Compound	System	Method	Remark	out-of-plane polar cation–anion displacement in cation layer 7 [Å]
short-circuited TiN(111)/Hf0.5Zr0.5O2(001)/TiN(111) capacitor with a polar Pca2_1 film and Ti-terminated electrodes	8 cation planes thick, ordered alloy, rock-salt TiN strained to fit the film, abrupt single-domain model, polarization counted from cubic fluorite, with Ta in place of all the outermost cations and 1/2 O added for each outermost cation at its top interface, polarized away from the top interface, planes counted from the interface that the polarization points away from	r2SCAN+rVV10	not checked against measurements; the film became distorted at an interface	0.16